Simulation summary

HSE06+D3 gives trigonal CuSbTeSe in P3m1, no. 156 a formation energy of -0.14 eV/atom.